Computed values

According to SevenNet-l3i5 (machine-learned potential), Ta2ZrGe6 (C222) has a heat of formation of -0.34 eV atom⁻¹.
At the HSE level, Y2PdAg (Fm-3m) shows a theoretical bandgap energy of 0.00 eV.
According to PET-MAD-S 1.6 (machine-learned potential), the sodium silver gold fluoride Na2AgAuF4 (Pm, #6) has a heat of formation of -1.92 eV atom⁻¹.
At the MACE-MPA-0 (machine-learned potential) level, BaNbRhAs2 (I-4m2) shows an elastic constant C44 of 26.32 GPa, a Poisson's ratio (Voigt–Reuss–Hill average) of 0.350, an isotropic aggregate VP of 4.111 km s⁻¹, a transverse sound velocity vt of the polycrystalline aggregate of 1.976 km s⁻¹ and a θD from elastic constants of 231.3 K.
At the PET-MAD-S 1.6+D3(BJ) (machine-learned potential) level, the tin platinum sulfide SnPt3S8 (C2/m, #12) (remark: without LO-TO splitting) shows a highest Γ-point phonon frequency of 352 cm⁻¹.
According to HSE, the Ba-Sr-Au-Bi compound BaSrAuBi (F-43m, #216) has a theoretical bandgap energy of 0.73 eV.
At the HSE level, the gadolinium gallium oxide Gd3GaO (P-4m2, #115) (on the lattice of Gd3AlO) shows a theoretical bandgap energy of 0.00 eV.
At the revTPSS level, the indium aluminum nitride In5AlN6 (P-4m2, #115) (remark: doubtful: it includes the strain energy of another functional's geometry) shows a heat of formation of -0.09 eV atom⁻¹.
As measured, ZnSe0.5Te0.5 (alloy, F-43m) has a band gap of 2.3 eV. According to GGA-PBEsol, ordered ZnSe0.5Te0.5 (R3m, #160) has a theoretical Eg^dir of 0.491 eV.
At the BLYP+D3(BJ)-ATM level, Li2ZnSiTe4 (I-42m, #121) shows an orientationally averaged effective hole mass (harmonic average) of 0.363 m_0, a polycrystalline shear modulus in the Voigt-Reuss-Hill approximation of 14.08 GPa, an E_Hill of 37.45 GPa, an elastic constant C11 of 50.98 GPa and an elastic constant C12 of 34.79 GPa.
According to HSE, the La-Au compound La2Au (P-3m1, #164) has a compression modulus of 24 GPa.
According to HSE, the Sc-Rh-In compound Sc4RhIn (P4/mmm, #123) (on the lattice of Hf4RhIn) (remark: without LO-TO splitting) has a highest Γ-point phonon frequency of 299 cm⁻¹.